orthorhombic Pca2₁ Hf₀.₅Zr₀.₅O₂, (011) film, biaxial strain ε = 0%, one quasi-random cation arrangement in a Hf₁₆Zr₁₆O₆₄ cell
functional: r²SCAN+rVV10
mean Bader net atomic charge on hafnium: 2.73 e
mean Bader net atomic charge on zirconium: 2.69 e
mean Bader net atomic charge on oxygen: -1.36 e

monoclinic (P21/c) HfO2, clamped to the polar phase's (011) plane at +3% biaxial strain, in its own lowest orientation
functional: r²SCAN+rVV10
mean Bader net atomic charge on hafnium: 2.72 e
mean Bader net atomic charge on oxygen: -1.36 e